Simulation summary

* Sc8CTe4S3 (space group No. 166): r2SCAN meta-GGA real part of the dielectric function at 633 nm 4.2, imaginary dielectric function ε2(633 nm) 10
* Ti2NbAlB8 (space group No. 191): r2SCAN meta-GGA real part of the dielectric function at 633 nm 0.19, imaginary dielectric function ε2(633 nm) 26
* Zr5Sb3P (space group No. 193): r2SCAN meta-GGA real part of the dielectric function at 633 nm -1.9, imaginary dielectric function ε2(633 nm) 21
* LaRh6Ge3Si (space group No. 187): r2SCAN meta-GGA real part of the dielectric function at 633 nm 1.4, imaginary dielectric function ε2(633 nm) 24
* Ti4C3P (space group R-3m): r2SCAN meta-GGA real part of the dielectric function at 633 nm 7.5, imaginary dielectric function ε2(633 nm) 18
* SrYGa3 (space group No. 63): r2SCAN meta-GGA real part of the dielectric function at 633 nm -0.03, imaginary dielectric function ε2(633 nm) 16
* Rh2ZrGe (space group No. 63): r2SCAN meta-GGA real part of the dielectric function at 633 nm 5.7, imaginary dielectric function ε2(633 nm) 20
* FeNi2Al4 (space group No. 166): r2SCAN meta-GGA real part of the dielectric function at 633 nm -3.8, imaginary dielectric function ε2(633 nm) 20
* Ta3Mo2Pd (space group No. 123): r2SCAN meta-GGA real part of the dielectric function at 633 nm 4.1, imaginary dielectric function ε2(633 nm) 38
* Sc5Al2Sb (space group No. 140): r2SCAN meta-GGA real part of the dielectric function at 633 nm -2.8, imaginary dielectric function ε2(633 nm) 15
* Sc6AsSe2S3 (space group No. 12): r2SCAN meta-GGA real part of the dielectric function at 633 nm -2.4, imaginary dielectric function ε2(633 nm) 4.0
* Y3Au4Ge2 (space group C2/m): r2SCAN meta-GGA real part of the dielectric function at 633 nm -3.3, imaginary dielectric function ε2(633 nm) 18
* Sc6RhSn2 (space group No. 189): r2SCAN meta-GGA real part of the dielectric function at 633 nm 3.3, imaginary dielectric function ε2(633 nm) 13
* NbAs (space group Cmcm): r2SCAN meta-GGA real part of the dielectric function at 633 nm 5.4, imaginary dielectric function ε2(633 nm) 22
* DyZnTl (space group P63/mmc): r2SCAN meta-GGA real part of the dielectric function at 633 nm -3.0, imaginary dielectric function ε2(633 nm) 17
* Zr2IrPt5 (space group No. 55): r2SCAN meta-GGA real part of the dielectric function at 633 nm 12, imaginary dielectric function ε2(633 nm) 26
* ordered Ag2Te0.5Se2.5 (space group No. 87): r2SCAN meta-GGA real part of the dielectric function at 633 nm 3.4, imaginary dielectric function ε2(633 nm) 20
* Sc5Ga2Ge2 (space group No. 64): r2SCAN meta-GGA real part of the dielectric function at 633 nm -0.33, imaginary dielectric function ε2(633 nm) 14
* ordered ZrAs0.5P0.5 (space group No. 160): r2SCAN meta-GGA real part of the dielectric function at 633 nm 6.5, imaginary dielectric function ε2(633 nm) 22
* Ti4In2CN (space group No. 164): r2SCAN meta-GGA real part of the dielectric function at 633 nm 3.2, imaginary dielectric function ε2(633 nm) 21
* Y2Ni2In3 (space group C2/m): r2SCAN meta-GGA real part of the dielectric function at 633 nm -1.4, imaginary dielectric function ε2(633 nm) 19
* Ta2Cr3Si (space group R-3m): r2SCAN meta-GGA real part of the dielectric function at 633 nm 2.9, imaginary dielectric function ε2(633 nm) 32
* Pd5Se (space group No. 12): r2SCAN meta-GGA real part of the dielectric function at 633 nm -8.0, imaginary dielectric function ε2(633 nm) 21
* Y2Mg2Ag (space group No. 139): r2SCAN meta-GGA real part of the dielectric function at 633 nm -8.0, imaginary dielectric function ε2(633 nm) 17